First-principles data

Crystal & System & Functional & Remark & Result \\
\hline
HfI$_4$ on an initially clean (100) surface of TiN & adsorbed without dissociation, 0.86/nm² & rev-vdW-DF2 & the same calculation in r2SCAN+rVV10 missed its lab check & binding energy to the surface (negative if bound) -3.46 eV \\
CH$_4$(ads) on (Al,Ni)-terminated NiAl(110) with preadsorbed Al (12.8 nm⁻²) & slab area 0.94 × 10⁻¹⁴ cm² per cell & RPBE//rev-vdW-DF2 & the same calculation in rev-vdW-DF2 missed its lab check on clean surfaces & ΔE$_{ads}$ (negative for stable adsorption) 0.04 eV; shift in adsorption energy vs. the clean surface (positive if weaker) -0.01 eV \\
TiCp2Cl2 adsorbed on hydroxylated α-Al2O3(0001), with 15.3 bridging OH per nm² & adsorbed without dissociation, 0.73/nm² & rev-vdW-DF2//r2SCAN+rVV10 & not checked against measurements & binding energy to the surface (negative if bound) -0.88 eV \\
O$_3$ adsorbed on amorphous SiO$_2$ with 2.1 OSiMe3 and 2.1 OH per nm² & adsorbed without dissociation, 0.69/nm² & ωB97M-V//r2SCAN+rVV10 & not checked against measurements; one small patch, and a learned potential made the glass; the surface is metastable, as it has a lower form; at best metastable, as a reacted form is lower in r2SCAN+rVV10 & binding energy to the surface (negative if bound) -0.28 eV \\
AlBr$_3$(ads) on clean Cu(111) & adsorbed without dissociation, 1.14/nm² & r2SCAN+rVV10 & this method missed its lab check; counts from the monomer, though the vapour can be largely dimers & binding energy to the surface (negative if bound) -2.00 eV \\
cyclo[CH(CH(CH3)2)CH2CH2CH(CH3)CH2CH2] adsorbed on Ru(0001) & - & RPBE//rev-vdW-DF2 & the same calculation in rev-vdW-DF2 missed its lab check & ΔE$_{ads}$ (negative for stable adsorption) 0.60 eV; energy of formation from CH$_4$(g) and H$_2$(g) 8.64 eV \\
trisilylamine adsorbed on hydroxylated monoclinic HfO2(-111), with 2.3 terminal OH and 2.3 bridging OH per nm² & coverage 0.76 per nm², intact & r2SCAN+rVV10 & not checked against measurements & binding energy to the surface (negative if bound) -1.36 eV \\
CH$_4$_ad on the Si termination of tetragonal MoSi$_2$(112) already bearing O adatoms at an areal density of 14.5 nm⁻² & slab area 1.24 × 10⁻¹⁴ cm² per cell & rev-vdW-DF2 & this method missed its lab check on clean surfaces; the surface itself rearranges; the layer has a lower arrangement that the search missed; may include a further rebuilding of the surface & ΔE$_{ads}$ (negative for stable adsorption) -0.19 eV; shift in adsorption energy vs. the clean surface (positive if weaker) -0.05 eV \\
PH3 adsorbed on bare α-MoO3(010) & coverage 0.77 per nm², intact & HSE06-D3//r2SCAN+rVV10 & not checked against measurements; its spin isn't that in which it was relaxed & binding energy to the surface (negative if bound) -1.07 eV \\
C2H4 adsorbed on Si0.5Ge0.5(100)-(2×1), with one H on each dimer atom & coverage 0.82 per nm², intact & RPBE-D3//r2SCAN+rVV10 & not checked against measurements; one random arrangement of the alloy; at best metastable, as a reacted form is lower in r2SCAN+rVV10 & binding energy to the surface (negative if bound) -0.19 eV \\
MoO$_2$Cl$_2$ on freestanding 1L-WSe$_2$ & adsorbed without dissociation, 0.66/nm² & ωB97M-V//r2SCAN+rVV10 & not checked against measurements & binding energy to the surface (negative if bound) -0.50 eV \\
RhCp(CO)2 adsorbed on Rh(111) precovered with 1.9 (Cp) per nm² & slab area 1.57 × 10⁻¹⁴ cm² per cell & r2SCAN+rVV10//rev-vdW-DF2 & the same calculation in rev-vdW-DF2 missed its lab check on clean surfaces; the slab's lower magnetic state isn't used & ΔE$_{ads}$ (negative for stable adsorption) -3.66 eV \\
octafluorocyclobutane adsorbed on Si(100)-(2×1), with one F on each dimer atom & adsorbed without dissociation, 0.85/nm² & ωB97M-V//r2SCAN+rVV10 & not checked against measurements & binding energy to the surface (negative if bound) -0.39 eV \\
atomic H adsorbed on chlorinated rutile TiO2(110), with 2.6 terminal Cl and 2.6 bridging Cl per nm² & coverage 0.87 per nm² & r2SCAN+rVV10 & not checked against measurements; a self-trapped state could be lower; the gap nearly closes, so it's sensitive to the cell and method; depends on the slab's thickness & binding energy to the surface (negative if bound) -2.81 eV; adsorption energy using one-half the total energy of free H$_2$ as the zero -0.47 eV \\
atomic N adsorbed on bare θ-TaN(0001), ending in Ta & 1.12/nm² coverage & vdW-DF2 & the same calculation in r2SCAN+rVV10 missed its lab check; the surface is metastable, as it has a lower form & binding energy to the surface (negative if bound) -7.60 eV; adsorption energy using one-half the total energy of free N$_2$ as the zero -2.49 eV \\
Cu(acac)2 adsorbed on Al-terminated θ-CuAl2(001) precovered with 5.5 C2H5 per nm² & 1.83 nm² cell, acac: acetylacetonate & optB88-vdW//rev-vdW-DF2 & the same calculation in rev-vdW-DF2 missed its lab check on clean surfaces; the surface itself rearranges; it may split as it lands & ΔE$_{ads}$ (negative for stable adsorption) -1.17 eV \\